According to HSE06 hybrid DFT, Ba2CaTaSe6 (space group #12) has a computed band gap of 0.0 eV.
At the HSE06 hybrid DFT level, SrScCuTe3 (space group #11) shows a computed band gap of 0.9 eV.
At the HSE06 hybrid DFT level, Al2ScSn (space group #123) (lattice fixed to that of Mg2ScSn) shows a computed band gap of 0.0 eV.
According to HSE06 hybrid DFT, Fr2PdH6 (space group Fm-3m) (at 1 GPa) has a computed band gap of 4.3 eV.
At the HSE06 hybrid DFT level, Sn2MgO2Cl2 (space group #12) shows a computed band gap of 3.0 eV.
According to HSE12, MnMoAl (space group #129) has a computed band gap of 0.0 eV.
At the SCAN0 level, W2Mo2S7Se (space group #156) ((0001) biaxial strain, ε = +1.5%) shows a computed band gap of 1.7 eV.
According to HLE17, half-Heusler ZrCoBi (+1% [110] uniaxial strain) has a computed band gap of 0.8 eV.
According to r2SCAN+rVV10, Fe8Co2AlSn (space group #139) has a computed band gap of 0.0 eV.
According to HSE06 hybrid DFT, SrCaO4 (space group #5) has a computed band gap of 5.1 eV.
At the TASK level, rhombohedral double perovskite Ba2BiSbO6 (+2% biaxial strain in (0001), no Poisson relaxation) shows a computed band gap of 2.8 eV.
According to CAM-B3LYP, FrKF2 (space group #166) has a computed band gap of 10.0 eV.
According to SOGGA, HfPd (space group #11) has a computed band gap of 0.0 eV.
At the PBE0 level, GaAl4As2Bi3 (space group #119) (lattice fixed to that of GaAl4As2Sb3) shows a computed band gap of 1.6 eV.
As measured, unstrained BaO (cubic, Fm-3m) has a band gap of 3.8 eV (300 K). According to HSE06 hybrid DFT, B8 barium oxide (+2% biaxial strain in (10-10), no Poisson relaxation) has a computed band gap of 3.8 eV.
Measurements on SrO (Fm-3m) find a band gap of 5.77 eV. At the TASK level, rock-salt strontium oxide (space group #225) shows a computed band gap of 5.0 eV.
At the DD-r2SCANH level, Ba3SrTa2O9 (space group #164) shows a computed band gap of 6.0 eV.
At the DFT (PBEsol) level, Mg5HgO6 (space group #38) shows a computed band gap of 0.2 eV.
According to HSE06 hybrid DFT, Sn5C2Ge3 (space group R3m) (at 4 GPa) has a computed band gap of 0.0 eV.
According to B1WC, GaAl3As3Sb (space group P3m1) (+1.2% biaxial strain in the (0001) plane) has a computed band gap of 0.9 eV.
At the HSE06 hybrid DFT level, VRuIrGa (space group #216) (external pressure of 1.5 GPa) shows a computed band gap of 0.0 eV.
At the SCAN level, Pt6AuBi (space group #225) shows a computed band gap of 0.0 eV.
According to HSE06 hybrid DFT, ZrTiSi (space group I4/mmm) has a computed band gap of 0.0 eV.
At the revTPSS level, SnMoS2Se2 (space group #156) shows a computed band gap of 0.0 eV.
According to HSE06+D3(BJ), Au2Se2BrCl (space group #1) has a computed band gap of 1.1 eV.
At the DFT (PBEsol) level, CsLi2Bi (space group #59) shows a computed band gap of 0.4 eV.
At the HSE06 hybrid DFT level, Mg4S2SeTe (space group #12) shows a computed band gap of 1.6 eV.
At the HISS level, TiWCoCu (space group #47) shows a computed band gap of 0.0 eV.
Experiment gives unstrained Ti (P63/mmc) a band gap of 0 eV (a metal, no gap). According to HSE06 hybrid DFT, α-Ti (space group P63/mmc) (-2.4% uniaxial strain along [1-100], other dimensions held) has a computed band gap of 0.0 eV.
In experiments on unstrained Ga2S3 (Cc), the band gap is 3.4 eV. At the DD-r2SCANH level, hexagonal Ga2S3 (space group P61) (-2% biaxial strain in the (0001) plane) shows a computed band gap of 3.5 eV.
At the BLYP level, La3Zn2Ga (space group #123) ((100) biaxial strain, ε = -1.5%) shows a computed band gap of 0.0 eV.
At the HSE06+D3(BJ) level, LiCuHfBr6 (space group #146) (under +2.25% shear between [1-100] and [0001]) shows a computed band gap of 3.3 eV.